{"compound": "gaseous AlH2F", "system": "name: fluorodihydridoaluminium", "method": "binary-encounter-Bethe (BEB) theory on G0W0 levels//ωB97X-D3(BJ)", "remark": "not checked against measurements", "total electron-impact ionization cross section at 12 eV [Å²]": 0.0114, "total electron-impact ionization cross section at 15 eV [Å²]": 0.412, "total electron-impact ionization cross section at 20 eV [Å²]": 1.53, "total electron-impact ionization cross section at 30 eV [Å²]": 3.10, "total electron-impact ionization cross section at 50 eV [Å²]": 4.32, "total electron-impact ionization cross section at 70 eV [Å²]": 4.62}
{"compound": "gaseous ReO3Me", "system": "name: methyltrioxorhenium", "method": "binary-encounter-Bethe (BEB) theory on Hartree-Fock orbitals with an ωB97M-V threshold", "remark": "not checked against measurements", "total electron-impact ionization cross section at 12 eV [Å²]": 0.00908, "total electron-impact ionization cross section at 15 eV [Å²]": 0.620, "total electron-impact ionization cross section at 20 eV [Å²]": 2.43}
{"compound": "gaseous WO2Me2", "system": "name: dimethyldioxotungsten", "method": "binary-encounter-Bethe (BEB) theory on Hartree-Fock orbitals with an ωB97M-V threshold", "remark": "not checked against measurements", "total electron-impact ionization cross section at 12 eV [Å²]": 0.0734}
{"compound": "gaseous SnCl3(NH2)", "system": "name: amidotrichlorotin", "method": "binary-encounter-Bethe (BEB) theory on G0W0 levels//ωB97X-D3(BJ)", "remark": "not checked against measurements", "total electron-impact ionization cross section at 12 eV [Å²]": 0.0936, "total electron-impact ionization cross section at 15 eV [Å²]": 2.08, "total electron-impact ionization cross section at 20 eV [Å²]": 6.05, "total electron-impact ionization cross section at 30 eV [Å²]": 11.3, "total electron-impact ionization cross section at 50 eV [Å²]": 15.4, "total electron-impact ionization cross section at 70 eV [Å²]": 16.1}
{"compound": "gaseous AsBr3", "system": "name: arsenic tribromide", "method": "binary-encounter-Bethe (BEB) theory on G0W0 levels//ωB97X-D3(BJ)", "remark": "not checked against measurements", "total electron-impact ionization cross section at 12 eV [Å²]": 0.975, "total electron-impact ionization cross section at 15 eV [Å²]": 3.90, "total electron-impact ionization cross section at 20 eV [Å²]": 8.25, "total electron-impact ionization cross section at 30 eV [Å²]": 13.4, "total electron-impact ionization cross section at 50 eV [Å²]": 16.6, "total electron-impact ionization cross section at 70 eV [Å²]": 16.6}
{"compound": "gaseous InCl2(hfac)", "system": "name: dichloro(hexafluoroacetylacetonato)indium", "method": "binary-encounter-Bethe (BEB) theory on G0W0 levels//ωB97X-D3(BJ)", "remark": "not checked against measurements", "total electron-impact ionization cross section at 12 eV [Å²]": 0.128, "total electron-impact ionization cross section at 15 eV [Å²]": 1.93, "total electron-impact ionization cross section at 20 eV [Å²]": 6.25, "total electron-impact ionization cross section at 30 eV [Å²]": 14.4, "total electron-impact ionization cross section at 50 eV [Å²]": 23.1, "total electron-impact ionization cross section at 70 eV [Å²]": 26.2}
{"compound": "gaseous RuFCl", "system": "name: chlorofluororuthenium", "method": "binary-encounter-Bethe (BEB) theory on Hartree-Fock orbitals with an ωB97M-V threshold", "remark": "not checked against measurements", "total electron-impact ionization cross section at 12 eV [Å²]": 0.0610}
{"compound": "gaseous NbF4(OtBu)", "system": "name: (tert-butoxo)tetrafluoroniobium", "method": "binary-encounter-Bethe (BEB) theory on Hartree-Fock orbitals with an ωB97M-V threshold", "remark": "not checked against measurements", "total electron-impact ionization cross section at 12 eV [Å²]": 0.0488, "total electron-impact ionization cross section at 15 eV [Å²]": 0.531, "total electron-impact ionization cross section at 20 eV [Å²]": 3.02, "total electron-impact ionization cross section at 30 eV [Å²]": 8.74, "total electron-impact ionization cross section at 50 eV [Å²]": 14.6, "total electron-impact ionization cross section at 70 eV [Å²]": 16.8}